DFT results

[r²SCAN+rVV10] bare, unpassivated NiSi(010) (space group No. 62, Pnma setting, b shortest), surface Ni atom (bonded to 4 Si, and to 2 C of the adsorbate; 0.1 Å above the adsorbate-free surface's top heavy atom) beside intact adsorbed CoCp2, coverage 0.89 per nm² (remark: the thin slab distorts; the surface is metastable, as it has a lower form; partly dissociated, with a bond stretched by over 18%; a bond of the surface opens): shortest bond length Ni-Si = 2.22 Å, longest bond length Ni-Si = 2.35 Å, shortest bond length Ni-C (to the adsorbate) = 2.27 Å, longest bond length Ni-C (to the adsorbate) = 2.37 Å
[DD-r²SCAN] alpha-quartz SiO₂ (P3₂21, No. 154), O–P complex (Oᵢ–P_Si), net spin 0 μB at charge +1 and 1 μB at charge 0, in a metastable form at charge 0 (remark: a lower electronic state was found; such values missed their lab check): vertical emission energy if radiative (electron capture at charge +1) = 0.56 eV, vertical photoionization energy (hole release from charge +1) = 10.02 eV